Calculated properties

Task: estimate the PET-OMat-S (machine-learned potential) result for Cd<sub>2</sub>GaTaP<sub>4</sub> [No. 25].
Answer: formation energy -0.13 eV atom⁻¹